DFT results

H-covered Si(111), reaction BCl3(g) + H* → BCl2* + HCl(g) (exchange with a surface group; the two bonds swap partners) at a surface Si atom, 1.15 nm² cell by r2SCAN+rVV10 (remark: not checked against measurements) -> adsorption energy E$_{ads}$ of the reactant (negative = exothermic) -0.24 eV, E(separated products) − E(separated reactants) 0.62 eV, energy of the adsorbed products relative to the separated reactants, prior to desorption 0.46 eV, desorption energy E$_{des}$ of the gaseous product 0.16 eV
hydroxylated (101) face of α-cristobalite (SiO$_{2}$) bearing 4.9 Q³ silanols per nm², etch step (*O)3SiF + H2S(g) → (*O)2SiF(SH) + *OH (H2S breaking the Si-O back bond), periodic slab with a lateral area of 1.63 nm² by rev-vdW-DF2//r2SCAN+rVV10 (remark: not checked against measurements) -> adsorption energy E$_{ads}$ before reaction (negative = exothermic) -0.47 eV, reaction energy ΔE$_{r}$ (product relative to isolated reactants) 1.13 eV, ΔE$_{r}$ for the best of the sites examined (separated reactants to product) 0.34 eV